Relaxed structures from a DFT study of interstitial Ni at the P core of the perfect 60° dislocation in GaP (F-43m)

They can include metastable forms and reference structures, such as a clean host or a free molecule. Learned potentials proposed many of the starting structures, and made any amorphous part.

The defect in the dipole's cell (Ga288NiP288, charge +2), relaxed in r2SCAN:
577
Lattice="18.2202 -18.9769 -0.8794 21.7806 18.9769 0.4988 0 0 15.4207" pbc="T T T"
P 23.844 -0.412 -0.206
P 22.113 -3.559 0.024
Ga 17.612 -2.763 0.021
Ga 24.331 -2.753 0.023
Ga 22.278 -5.926 0.142
P 15.452 -3.594 0.11
P 19.855 -16.206 0.178
Ga 15.509 -15.416 0.232
Ga 22.139 -15.403 0.186
P 22.298 -13.032 0.217
Ga 24.564 -12.261 0.248
Ga 17.865 -12.245 0.239
P 17.902 -9.882 0.247
P 24.618 -9.868 0.226
Ga 20.117 -9.083 0.209
P 20.06 -6.716 0.159
P 26.875 -6.637 0.204
Ga 15.625 -5.951 0.22
P 29.163 -3.285 0.184
P 15.653 -13.057 0.294
Ga 26.87 -9.056 0.268
Ga 29.13 -5.746 0.263
P 10.436 -0.799 0.294
Ga 13.519 -9.124 0.357
P 13.457 -6.788 0.369
Ga 11.145 -3.089 0.355
P 11.323 -9.901 0.469
Ga 9.091 -6.267 0.532
Ga 31.623 -2.627 0.467
P 9.062 -3.989 0.601
P 38.881 -0.417 0.613
P 6.86 -6.841 0.65
P 32.255 -0.308 0.694
Ga 34.568 0.428 0.653
Ga 4.937 -2.794 0.793
P 35.068 2.762 0.791
Ga 7.607 0.496 0.941
Ga 33.12 6.761 0.911
P 5.4 -0.444 1.01
Ga 1.149 0.43 0.98
Ga 30.909 3.805 0.952
P 30.895 6.101 1.008
P 8.463 2.707 1.088
P 28.751 2.998 1.109
Ga 28.652 9.827 1.096
P 10.876 5.81 1.246
Ga 26.492 6.782 1.185
P 13.131 9.1 1.247
P 26.446 9.103 1.196
Ga 10.925 3.383 1.29
P 24.329 5.939 1.304
Ga 13.135 6.683 1.308
P 19.869 9.08 1.329
Ga 15.39 9.888 1.311
Ga 22.085 9.879 1.297
P 22.132 12.24 1.32
P 15.446 12.278 1.31
Ga 17.717 13.04 1.345
Ga 24.344 13.047 1.273
P 24.498 15.406 1.347
P 15.632 2.742 1.448
Ga 24.46 3.592 1.368
P 17.697 5.922 1.373
Ga 19.916 6.716 1.361
P 17.909 15.408 1.399
Ga 20.19 16.216 1.399
P 22.31 2.75 1.464
Ga 17.853 3.556 1.461
Ga 16.023 0.391 1.649
P 13.841 -0.485 1.651
P 20.519 -0.418 1.708
P 27.156 -0.336 1.716
Ga 22.691 0.406 1.682
Ga 20.94 -2.765 1.924
P 18.749 -3.567 1.963
P 25.568 -3.504 1.993
Ga 14.332 -2.815 2.022
Ga 27.825 -2.649 2.042
Ga 29.074 0.867 1.964
P 16.547 -16.227 2.149
Ga 18.79 -15.401 2.117
Ga 21.19 -12.237 2.145
P 21.239 -9.867 2.139
Ga 23.478 -9.078 2.143
P 16.737 -6.734 2.144
P 23.441 -6.698 2.084
Ga 18.93 -5.929 2.08
Ga 25.679 -5.886 2.109
P 18.953 -13.037 2.16
Ga 14.598 -12.242 2.235
P 27.995 -9.89 2.216
Ga 16.805 -9.091 2.18
P 30.264 -6.599 2.221
P 14.611 -9.9 2.267
Ga 12.351 -6.04 2.311
P 12.224 -3.698 2.312
P 9.301 -0.891 2.302
Ga 10.221 -9.174 2.422
Ga 32.556 -5.873 2.354
P 32.713 -3.488 2.401
P 10.184 -6.862 2.475
Ga 8.174 -3.06 2.536
Ga 35.062 -2.745 2.457
Ga 5.84 -6.007 2.595
P 35.58 -0.411 2.571
Ga 37.868 0.408 2.559
P 5.941 -3.665 2.669
Ga 31.369 0.692 2.664
Ga 34.105 3.642 2.739
P 34.176 5.971 2.818
P 2.155 -0.406 2.905
Ga 4.413 0.419 2.948
P 31.903 2.963 2.851
P 5.014 2.745 2.991
Ga 7.365 3.494 3.042
Ga 29.803 6.824 2.959
P 29.767 9.134 3.011
Ni 7.325 -0.452 3.132
Ga 27.651 3.754 3.059
P 7.467 5.889 3.066
P 27.607 6.064 3.098
Ga 25.375 9.894 3.14
Ga 9.748 6.667 3.15
Ga 23.229 6.734 3.236
P 16.523 9.097 3.247
P 23.18 9.087 3.217
Ga 12.011 9.948 3.155
P 25.407 12.236 3.178
P 12.211 2.684 3.269
P 25.57 2.803 3.302
Ga 14.457 3.546 3.338
P 14.32 5.924 3.257
P 21.037 5.924 3.293
Ga 16.561 6.72 3.288
Ga 18.763 9.877 3.257
P 18.819 12.245 3.269
Ga 21.056 13.04 3.258
P 21.241 15.404 3.317
Ga 23.479 16.227 3.292
P 19.003 2.756 3.414
Ga 21.193 3.565 3.378
Ga 12.751 0.367 3.528
P 17.189 -0.415 3.617
Ga 19.371 0.404 3.599
Ga 25.977 0.481 3.599
P 23.844 -0.41 3.65
P 22.113 -3.557 3.88
Ga 17.615 -2.759 3.869
Ga 24.331 -2.751 3.879
P 19.864 -16.207 4.034
Ga 22.147 -15.4 4.032
P 20.06 -6.715 4.015
Ga 22.278 -5.925 3.997
P 15.457 -3.596 3.956
P 29.163 -3.284 4.04
P 10.687 -0.656 3.963
Ga 15.508 -15.414 4.089
P 15.652 -13.055 4.148
P 22.302 -13.03 4.072
Ga 24.57 -12.259 4.103
Ga 17.865 -12.243 4.094
P 17.902 -9.881 4.103
P 24.62 -9.867 4.081
Ga 20.117 -9.082 4.065
Ga 26.872 -9.053 4.126
P 26.875 -6.634 4.061
Ga 15.628 -5.953 4.072
Ga 29.13 -5.744 4.12
Ga 13.521 -9.126 4.207
P 13.461 -6.792 4.213
P 11.325 -9.899 4.326
Ga 11.169 -2.967 4.293
Ga 31.623 -2.627 4.323
Ga 9.083 -6.111 4.418
P 6.872 -6.783 4.52
P 9.052 -3.793 4.522
P 38.902 -0.415 4.481
Ga 34.567 0.429 4.51
Ga 4.949 -2.807 4.615
P 32.255 -0.308 4.551
P 35.068 2.762 4.647
P 5.657 -0.558 4.663
Ga 30.907 3.807 4.809
Ga 33.119 6.763 4.766
Ga 1.179 0.423 4.858
Ga 8.691 0.42 4.878
P 30.895 6.103 4.865
P 8.657 2.764 4.959
P 28.75 3 4.965
Ga 26.499 6.802 5.042
Ga 28.665 9.874 4.959
P 10.924 5.874 5.1
P 13.147 9.128 5.104
P 26.46 9.128 5.056
Ga 24.35 13.035 5.123
Ga 11.001 3.474 5.15
Ga 24.464 3.601 5.224
P 17.701 5.93 5.231
P 24.337 5.95 5.16
Ga 13.165 6.723 5.165
Ga 19.919 6.72 5.218
P 19.872 9.083 5.185
Ga 15.403 9.905 5.168
Ga 22.087 9.879 5.153
P 22.137 12.237 5.173
P 15.455 12.29 5.167
Ga 17.726 13.047 5.202
P 24.516 15.384 5.183
P 15.64 2.755 5.309
P 22.313 2.756 5.321
Ga 17.857 3.565 5.321
P 17.919 15.414 5.258
Ga 20.203 16.22 5.261
P 13.897 -0.47 5.489
Ga 16.054 0.406 5.513
Ga 22.692 0.411 5.539
P 20.519 -0.413 5.566
P 27.154 -0.334 5.573
P 18.747 -3.563 5.817
P 25.567 -3.503 5.849
Ga 20.939 -2.761 5.778
Ga 29.072 0.869 5.821
P 23.441 -6.697 5.94
Ga 18.929 -5.925 5.935
Ga 14.354 -2.803 5.871
Ga 27.824 -2.648 5.898
P 16.549 -16.226 6.002
Ga 18.792 -15.399 5.966
P 18.954 -13.035 6.014
Ga 21.192 -12.238 5.998
P 21.24 -9.867 5.994
Ga 16.804 -9.088 6.035
Ga 23.478 -9.078 5.998
P 16.737 -6.732 5.999
Ga 25.678 -5.885 5.965
Ga 14.597 -12.239 6.089
P 14.611 -9.897 6.121
P 27.999 -9.886 6.075
P 30.265 -6.597 6.078
Ga 12.367 -6.047 6.157
Ga 32.557 -5.872 6.211
P 12.266 -3.719 6.17
Ga 10.217 -9.151 6.266
P 10.186 -6.836 6.317
P 32.715 -3.487 6.257
Ga 35.063 -2.745 6.311
P 35.582 -0.411 6.426
Ga 37.868 0.408 6.413
Ga 5.835 -5.967 6.475
Ga 8.112 -2.931 6.507
Ga 31.368 0.692 6.52
P 5.912 -3.622 6.552
Ga 34.104 3.644 6.594
P 2.333 -0.411 6.71
Ga 4.698 0.386 6.681
P 31.903 2.964 6.705
P 34.176 5.973 6.672
P 5.078 2.743 6.799
Ga 29.803 6.833 6.813
P 8.807 -0.682 6.924
Ga 7.413 3.491 6.885
Ga 27.651 3.758 6.914
P 7.486 5.888 6.907
P 29.769 9.144 6.866
P 27.608 6.07 6.953
Ga 9.76 6.67 7.007
Ga 25.378 9.906 7
Ga 12.013 9.951 7.013
P 25.409 12.249 7.041
P 12.196 2.656 7.113
P 14.317 5.915 7.114
Ga 16.556 6.718 7.147
Ga 23.231 6.739 7.092
P 16.524 9.097 7.103
P 23.184 9.093 7.073
Ga 18.765 9.879 7.114
P 18.828 12.249 7.124
Ga 21.069 13.046 7.112
Ga 23.532 16.237 7.131
P 25.57 2.806 7.158
Ga 14.435 3.529 7.201
Ga 21.193 3.569 7.235
P 21.04 5.928 7.15
P 21.277 15.411 7.167
Ga 12.65 0.295 7.305
P 19.005 2.76 7.273
P 17.196 -0.411 7.484
P 23.84 -0.408 7.508
Ga 19.374 0.408 7.462
Ga 25.974 0.483 7.455
P 22.11 -3.554 7.735
Ga 17.618 -2.757 7.728
Ga 24.329 -2.749 7.735
P 15.463 -3.591 7.816
P 19.882 -16.213 7.868
Ga 15.509 -15.413 7.94
Ga 22.171 -15.427 7.859
P 22.31 -13.049 7.912
Ga 24.575 -12.269 7.946
Ga 17.865 -12.242 7.947
P 24.621 -9.873 7.932
Ga 20.117 -9.081 7.918
P 20.058 -6.713 7.87
P 26.875 -6.636 7.917
Ga 15.628 -5.946 7.927
Ga 22.276 -5.922 7.851
P 29.162 -3.284 7.896
P 15.653 -13.054 8.001
P 17.902 -9.879 7.958
Ga 26.872 -9.055 7.982
Ga 29.13 -5.745 7.977
P 10.7 -0.695 8.023
Ga 13.522 -9.123 8.062
P 13.464 -6.792 8.071
Ga 11.186 -2.96 8.115
P 11.322 -9.889 8.17
Ga 31.623 -2.627 8.178
Ga 9.091 -6.13 8.276
P 38.944 -0.418 8.305
P 6.874 -6.788 8.377
P 9.077 -3.834 8.383
P 32.255 -0.309 8.405
Ga 34.567 0.428 8.362
Ga 4.978 -2.754 8.518
P 35.07 2.76 8.499
Ga 1.248 0.413 8.648
Ga 33.117 6.771 8.616
P 5.562 -0.433 8.705
Ga 30.908 3.809 8.662
P 30.895 6.106 8.717
Ga 7.882 0.353 8.799
P 8.511 2.664 8.839
P 28.751 3.001 8.819
Ga 28.662 9.873 8.814
Ga 26.497 6.8 8.898
P 26.458 9.126 8.912
Ga 10.925 3.36 8.991
P 10.887 5.803 8.952
P 24.335 5.949 9.016
Ga 13.135 6.685 9.017
P 13.135 9.103 8.959
P 19.874 9.085 9.041
Ga 15.392 9.891 9.022
Ga 22.09 9.886 9.008
P 22.143 12.248 9.031
P 15.452 12.281 9.021
Ga 24.357 13.062 8.985
Ga 24.462 3.6 9.08
P 17.698 5.926 9.087
Ga 19.916 6.72 9.074
Ga 17.725 13.044 9.054
P 17.926 15.412 9.107
P 24.533 15.421 9.057
Ga 20.214 16.22 9.101
P 15.628 2.744 9.164
P 22.311 2.755 9.177
Ga 17.845 3.558 9.177
P 13.859 -0.487 9.322
P 20.512 -0.414 9.431
P 27.155 -0.334 9.427
Ga 16.016 0.39 9.366
Ga 22.687 0.41 9.399
Ga 20.938 -2.761 9.637
P 18.747 -3.562 9.676
P 25.566 -3.503 9.704
Ga 14.34 -2.801 9.727
Ga 29.073 0.869 9.674
P 16.555 -16.229 9.848
Ga 18.8 -15.407 9.806
Ga 21.195 -12.247 9.841
P 21.24 -9.873 9.844
Ga 23.476 -9.078 9.846
P 23.44 -6.697 9.792
Ga 18.928 -5.925 9.792
Ga 25.677 -5.886 9.819
Ga 27.824 -2.648 9.753
P 18.956 -13.041 9.862
Ga 14.6 -12.241 9.943
P 27.995 -9.903 9.928
Ga 16.805 -9.086 9.891
P 16.736 -6.729 9.856
P 30.264 -6.605 9.932
P 14.613 -9.9 9.974
Ga 12.365 -6.05 10.016
P 12.256 -3.729 10.014
Ga 10.22 -9.166 10.121
Ga 32.556 -5.877 10.064
P 32.717 -3.49 10.109
P 10.191 -6.856 10.174
Ga 35.068 -2.746 10.16
Ga 37.891 0.404 10.242
Ga 5.832 -5.978 10.328
P 35.596 -0.413 10.269
P 5.925 -3.635 10.422
Ga 8.132 -2.971 10.36
Ga 31.368 0.692 10.372
Ga 34.106 3.642 10.443
P 34.178 5.97 10.519
P 2.217 -0.401 10.605
Ga 4.494 0.42 10.614
P 31.904 2.963 10.558
P 8.776 -0.708 10.737
P 5.016 2.755 10.687
Ga 7.354 3.501 10.744
Ga 29.803 6.827 10.667
P 29.769 9.137 10.718
Ga 27.651 3.755 10.768
P 7.464 5.89 10.77
P 27.608 6.065 10.807
Ga 9.747 6.646 10.854
Ga 23.227 6.736 10.948
P 23.18 9.09 10.929
Ga 12.007 9.939 10.866
Ga 25.374 9.904 10.854
P 25.405 12.247 10.897
P 12.168 2.626 10.963
P 25.57 2.803 11.012
Ga 14.409 3.514 11.047
P 14.302 5.9 10.967
P 21.035 5.923 11.005
Ga 16.544 6.707 11
P 16.517 9.087 10.958
Ga 18.758 9.873 10.968
P 18.82 12.243 10.979
Ga 21.059 13.043 10.967
P 21.254 15.408 11.025
Ga 23.497 16.237 10.995
Ga 12.608 0.266 11.146
P 18.996 2.754 11.127
Ga 21.187 3.563 11.091
P 17.16 -0.417 11.347
Ga 19.348 0.402 11.323
Ga 25.977 0.481 11.309
P 23.843 -0.41 11.362
P 22.111 -3.558 11.591
Ga 17.61 -2.758 11.585
Ga 24.33 -2.752 11.59
P 19.854 -16.206 11.736
Ga 22.132 -15.4 11.731
P 20.059 -6.718 11.725
Ga 22.277 -5.927 11.706
P 15.454 -3.589 11.674
P 29.164 -3.286 11.749
Ga 15.515 -15.416 11.791
P 22.296 -13.031 11.776
Ga 17.868 -12.247 11.799
Ga 24.559 -12.249 11.798
P 17.902 -9.883 11.812
P 24.615 -9.86 11.786
Ga 20.118 -9.086 11.772
Ga 26.871 -9.058 11.833
P 26.875 -6.638 11.77
Ga 15.626 -5.945 11.786
Ga 29.13 -5.747 11.829
P 15.654 -13.056 11.856
Ga 13.525 -9.133 11.918
P 13.467 -6.802 11.924
Ga 11.173 -2.949 11.946
P 10.651 -0.68 11.913
P 11.331 -9.915 12.016
Ga 31.625 -2.628 12.029
Ga 9.09 -6.156 12.128
P 6.871 -6.802 12.229
P 9.082 -3.861 12.241
P 38.895 -0.418 12.175
Ga 34.576 0.428 12.208
P 32.262 -0.309 12.255
Ga 4.95 -2.762 12.361
P 35.072 2.763 12.352
Ga 1.166 0.427 12.533
Ga 30.909 3.803 12.515
Ga 33.123 6.751 12.467
P 5.49 -0.436 12.561
Ga 7.807 0.324 12.579
P 30.897 6.097 12.569
P 8.471 2.638 12.683
P 28.752 2.995 12.672
Ga 28.661 9.859 12.667
Ga 10.888 3.334 12.83
P 10.876 5.783 12.808
Ga 26.496 6.794 12.751
P 13.129 9.092 12.814
P 26.455 9.119 12.765
Ga 24.347 13.054 12.838
Ga 24.462 3.597 12.934
P 17.688 5.916 12.94
P 24.334 5.945 12.87
Ga 13.125 6.67 12.87
Ga 19.909 6.713 12.928
P 19.867 9.078 12.895
Ga 15.387 9.883 12.877
Ga 22.083 9.881 12.862
P 22.134 12.243 12.885
P 15.446 12.275 12.876
Ga 17.718 13.039 12.91
P 24.511 15.414 12.909
P 15.61 2.732 13.015
P 22.311 2.752 13.03
Ga 17.834 3.547 13.03
P 17.913 15.408 12.965
Ga 20.197 16.216 12.962
P 13.778 -0.495 13.229
Ga 15.97 0.378 13.236
Ga 22.688 0.407 13.25
P 20.515 -0.418 13.277
P 27.157 -0.337 13.281
P 18.745 -3.566 13.53
Ga 20.937 -2.765 13.492
Ga 29.078 0.863 13.524
P 23.441 -6.699 13.649
Ga 18.928 -5.929 13.646
P 25.568 -3.505 13.558
Ga 14.344 -2.8 13.591
Ga 27.825 -2.65 13.606
P 16.547 -16.228 13.71
Ga 18.789 -15.4 13.676
P 18.952 -13.036 13.723
Ga 21.19 -12.239 13.708
P 21.239 -9.868 13.704
Ga 16.804 -9.09 13.746
Ga 23.476 -9.079 13.707
P 16.734 -6.733 13.712
Ga 25.678 -5.887 13.673
Ga 14.599 -12.242 13.8
P 14.61 -9.899 13.836
P 27.993 -9.901 13.781
P 30.262 -6.606 13.786
P 12.257 -3.737 13.839
Ga 12.364 -6.067 13.865
Ga 32.553 -5.877 13.918
Ga 10.228 -9.208 13.964
P 10.203 -6.907 14.005
P 32.711 -3.491 13.965
Ga 35.058 -2.747 14.018
P 35.576 -0.413 14.13
Ga 37.859 0.408 14.112
Ga 5.815 -6.015 14.176
Ga 8.07 -3.05 14.192
Ga 31.374 0.691 14.225
P 5.871 -3.673 14.264
Ga 34.108 3.642 14.302
P 31.905 2.963 14.414
P 34.177 5.971 14.381
P 2.178 -0.401 14.465
Ga 4.442 0.431 14.459
P 4.996 2.761 14.544
Ga 29.802 6.813 14.519
P 8.546 -0.74 14.589
Ga 7.328 3.533 14.568
Ga 27.65 3.748 14.622
P 7.453 5.91 14.615
P 29.769 9.12 14.568
P 27.606 6.057 14.66
Ga 9.742 6.65 14.703
Ga 12.006 9.939 14.719
Ga 25.366 9.889 14.707
P 25.388 12.23 14.749
P 12.144 2.626 14.834
P 14.295 5.89 14.823
Ga 23.225 6.73 14.801
P 16.513 9.082 14.812
P 23.173 9.082 14.782
Ga 18.755 9.869 14.823
P 18.815 12.24 14.835
Ga 21.054 13.039 14.823
P 25.569 2.799 14.866
Ga 14.416 3.505 14.907
Ga 21.189 3.561 14.942
P 21.033 5.92 14.858
Ga 16.542 6.701 14.855
P 21.245 15.404 14.882
Ga 23.486 16.232 14.851
P 18.999 2.751 14.977
Ga 12.618 0.309 15.125
P 17.177 -0.421 15.185
Ga 19.361 0.4 15.167
Ga 25.977 0.478 15.163
